{"compound": "CNbV", "space_group": "P3m1", "method": "DFT (PBEsol)", "DOS within ~0.2 eV of E_F [states/eV per atom]": 0.569, "mean magnitude of the group velocity on the Fermi surface [10⁵ m/s]": 2.245}
{"compound": "CoGe₂Si₂Zr", "space_group": "R3m", "method": "WC", "DOS within ~0.2 eV of E_F [states/eV per atom]": 0.302}
{"compound": "MoNbO₅", "space_group": "Amm2", "system": "P = 8 GPa", "method": "LAK", "DOS within ~0.2 eV of E_F [states/eV per atom]": 0.118, "spin polarization near E_F [%]": 75.85, "highest spin magnetic moment among all atomic sites [Bohr magnetons]": 0.923}
{"compound": "NbRh", "space_group": "P4/mmm", "method": "DFT (PBEsol)", "DOS within ~0.2 eV of E_F [states/eV per atom]": 0.809, "mean magnitude of the group velocity on the Fermi surface [10⁵ m/s]": 6.151, "free-carrier plasma energy averaged over all directions [eV]": 7.723, "ω_p (basal plane) [eV]": 7.662, "ħω_p,c [eV]": 7.844, "direction-averaged ρλ [10⁻¹⁶ Ω m²]": 5.635}